Calculated properties

GGA-PBEsol gives Mg2Zn3 (R-3m) a density of states N(E) averaged over approximately EF ± 0.2 eV of 0.369 states/eV per atom. HSE predicts that ScBr2I (C2/m, no. 12) (on the lattice of TlBr2I) has a calculated lowest direct bandgap of 0.610 eV. rVV10 gives GePSe (P-1, no. 2) an average volume per atom of 24.5 Å^3/atom. r²SCAN gives Al2SSe2 (C2/m, no. 12) an average volume per atom of 20.4 Å^3/atom. HSE gives VCo (P21/m) (remark: without LO-TO splitting) a highest phonon wavenumber at q = 0 (without LO–TO splitting) of 323 1/cm. r²SCAN gives Ti3Nb (Cmcm, no. 63) a density of states N(E) averaged over approximately EF ± 0.2 eV of 1.095 states/eV per atom. MACE-MPA-0 (machine-learned potential) predicts that Y2MnCo2 (Immm, no. 71) has a G_VRH of 30.87 GPa, a VRH-averaged elastic modulus E of 82.19 GPa, a Poisson's ratio (Voigt–Reuss–Hill average) of 0.332, a longitudinal sound velocity vl (polycrystalline) of 4.378 km/s, a polycrystalline shear wave velocity of 2.198 km/s and a Debye temperature derived from elastic moduli of 278.9 K. r²SCAN predicts that Al2SbBi (I-42d) has a heat of formation of -0.14 eV atom⁻¹.